Fe2As2O7 (space group C2/m)
functional: DFT-PBEsol
density ρ: 4.726 g/cm³
a: 6.271 angstrom
angle between the a and c axes of the conventional cell: 100.5 °

B₄InN₅ (space group I4̄m2)
functional: DFT-PBEsol
total (electronic + ionic) dielectric constant: 11.5